With r2SCAN, we obtain for Ru2FeSi (space group P4/mmm, No. 123) a C11 of 454 GPa, a C12 of 168 GPa, a C13 of 177 GPa, a C33 of 435 GPa, a C44 of 155 GPa and a C66 of 133 GPa. With r2SCAN, we obtain for LaAs2P (space group Pm, No. 6) a C11 of 115 GPa, a C12 of 46.2 GPa, a C13 of 43.1 GPa, a C22 of 122 GPa, a C23 of 29.1 GPa and a C33 of 125 GPa. Calculations on YbMg2Bi2 (space group P-3m1, No. 164) with r2SCAN+rVV10 yield a C11 of 80.1 GPa, a C12 of 28.6 GPa, a C13 of 22.8 GPa, a C33 of 71.3 GPa, a C44 of 30.7 GPa and a C14 of 5.3 GPa. Calculations on Ruddlesden-Popper SrSm2Al2O7 with r2SCAN yield a C11 of 319 GPa, a C12 of 108 GPa, a C13 of 140 GPa, a C33 of 285 GPa, a C44 of 133 GPa and a C66 of 143 GPa. With r2SCAN, we obtain for SrCaCuO3 (space group Imm2, No. 44) a C11 of 175 GPa, a C12 of 48.3 GPa, a C13 of 53.1 GPa, a C22 of 239 GPa, a C23 of 103 GPa and a C33 of 244 GPa. With r2SCAN, we obtain for CaSnB2S6 (space group R-3, No. 148) a C11 of 116 GPa, a C12 of 42.5 GPa, a C13 of 36.5 GPa, a C33 of 63.2 GPa, a C44 of 22.6 GPa and a C14 of 5.0 GPa. With r2SCAN, we obtain for Cs2CaTa6Cl18 (space group R-3, No. 148) a C11 of 38.0 GPa, a C12 of 10.3 GPa, a C13 of 15.8 GPa, a C33 of 49.4 GPa, a C44 of 16.8 GPa and a C14 of -2.2 GPa. With r2SCAN+rVV10, we obtain for K2TeS3 (space group P21/c, No. 14) a C11 of 36.8 GPa, a C12 of 4.2 GPa, a C13 of 6.7 GPa, a C22 of 22.4 GPa, a C23 of 14.7 GPa and a C33 of 30.7 GPa. With r2SCAN, we obtain for InIrO4 (space group P21/c, No. 14) a C44 of 140 GPa, a C55 of 91.9 GPa, a C66 of 136 GPa, a C15 of 47.5 GPa, a C25 of -11.4 GPa and a C35 of 35.3 GPa. With r2SCAN, we obtain for Sr2Pd6Si (space group R-3m) a C11 of 154 GPa, a C12 of 73.6 GPa, a C13 of 93.9 GPa, a C33 of 134 GPa, a C44 of 30.2 GPa and a C14 of 0.1 GPa. Calculations on Hf2ON2 (space group P1, No. 1) with r2SCAN yield a C24 of 0.1 GPa, a C25 of 1.6 GPa, a C26 of -8.6 GPa, a C34 of 1.8 GPa, a C35 of 1.8 GPa and a C36 of 5.3 GPa. With r2SCAN+rVV10, we obtain for BaAg2SnSeS3 (space group P1, No. 1) a C24 of 4.8 GPa, a C25 of -4.2 GPa, a C26 of -6.1 GPa, a C34 of 6.6 GPa, a C35 of -7.4 GPa and a C36 of -4.4 GPa. Calculations on Fe2C2N3H3F5 (space group C2/c, No. 15) with r2SCAN yield a C46 of 4.9 GPa. With r2SCAN, we obtain for MgAlO(PO4) (space group P21/c, No. 14) a C46 of 14.1 GPa. With r2SCAN, we obtain for Ta3W (space group P2/m) a C44 of 70.4 GPa, a C55 of 75.3 GPa, a C66 of 78.2 GPa, a C15 of 3.7 GPa, a C25 of -0.4 GPa and a C35 of 1.9 GPa. Calculations on BaP2 (space group P21/c, No. 14) with r2SCAN+rVV10 yield a C44 of 19.1 GPa, a C55 of 24.3 GPa, a C66 of 27.7 GPa, a C15 of 4.7 GPa, a C25 of -1.0 GPa and a C35 of -7.9 GPa. With r2SCAN, we obtain for BaLaBS4 (space group P21/m, No. 11) a C44 of 30.5 GPa, a C55 of 25.5 GPa, a C66 of 16.3 GPa, a C15 of -22.5 GPa, a C25 of 0.6 GPa and a C35 of -1.2 GPa. Calculations on Tl3La2BiS6 (space group C2/m, No. 12) with r2SCAN+rVV10 yield a C11 of 84.0 GPa, a C12 of 28.9 GPa, a C13 of 33.6 GPa, a C22 of 84.2 GPa, a C23 of 33.6 GPa and a C33 of 64.9 GPa. With r2SCAN+rVV10, we obtain for La5ZnTe4 (space group I4/m, No. 87) a C16 of 21.0 GPa. With r2SCAN, we obtain for WO3 (space group P21/c, No. 14) a C44 of 71.7 GPa, a C55 of 65.5 GPa, a C66 of 56.6 GPa, a C15 of 2.7 GPa, a C25 of 5.2 GPa and a C35 of -7.4 GPa. Calculations on D022-TiGa3 (space group I4/mmm, No. 139) with r2SCAN yield a C11 of 212 GPa, a C12 of 91.8 GPa, a C13 of 50.7 GPa, a C33 of 211 GPa, a C44 of 82.0 GPa and a C66 of 119 GPa. Calculations on La4Y5Sc2 (space group C2/m, No. 12) with r2SCAN yield a C46 of -2.6 GPa. With r2SCAN, we obtain for Pt2Au3 (space group R-3m, No. 166) a C11 of 273 GPa, a C12 of 165 GPa, a C13 of 156 GPa, a C33 of 243 GPa, a C44 of 21.2 GPa and a C14 of -9.0 GPa. Calculations on Rh3PdGa2 (space group Pmc21, No. 26) with r2SCAN yield a C11 of 303 GPa, a C12 of 179 GPa, a C13 of 155 GPa, a C22 of 326 GPa, a C23 of 143 GPa and a C33 of 307 GPa.